DFT results

compound	case	method	cerium Bader net charge at a total defect charge of 0 [e]
rhombohedral BaTiO<sub>3</sub>	Ce-for-Ti substitution (Ce<sub>Ti</sub>)	r2SCAN	2.30